Calculated properties

At the HSE06+BSE level, orthorhombic ordered Mg0.75Cd0.25O (No. 25) shows a BSE refractive index at 589 nm of 1.944.